Simulation summary

r2SCAN run on normal As-As bond close to the interface between Al₂O₃ and the As-terminated In₀.₅Ga₀.₅As(001) surface, 1.2 Å into the In0.5Ga0.5As from interface 1, the upper As-terminated (001) face of In0.5Ga0.5As against Al2O3 (remark: one site in one model; one charge is only metastable; the same calculation in HSE06 missed its lab check) finished: trap energy ET − EV for the +1/0 transition, with respect to the In₀.₅Ga₀.₅As valence band = -0.34 eV